Calculated properties

Hg2SnF6 (P-31m) was studied in r2SCAN, where its directionally averaged hole effective mass (harmonic mean) equals 0.862 m_0, its G$_{Hill}$ equals 11.78 GPa, its Young's modulus E in the Hill approximation equals 32.85 GPa, its second-order elastic constant C$_{11}$ equals 102.4 GPa and its second-order elastic constant C$_{12}$ equals 74.82 GPa.
Pd$_{3}$YN$_{2}$I$_{2}$ (Cc, no. 9) (-3% biaxial strain in the (001) plane) was studied in PBE, where its unit cell dimension a equals 10.77 Å, its b equals 11.21 Å, its c-axis length equals 6.018 Å, its volumetric mass density equals 6.411 g/cc, its mean NN distance equals 2.198 Å and its shortest center-to-vertex distance in the Y coordination polyhedron equals 2.236 Å.
Within PBE, HfGeZr2O8 (P1) (-1.5% uniaxial strain along [100]) is found to have an E$_{strained}$ − E$_{unstrained}$ of 1.790 meV atom⁻¹ and an axial stress under uniaxial loading (tensile positive) of -3.172 GPa.
Within PBEsol, AgCuIn2 (Pmm2) is found to have an electronic DOS in a window of about ±0.2 eV centered on the Fermi energy of 0.292 states/eV per atom and a Fermi velocity averaged over the Fermi surface of 9.401 10⁵ m/s.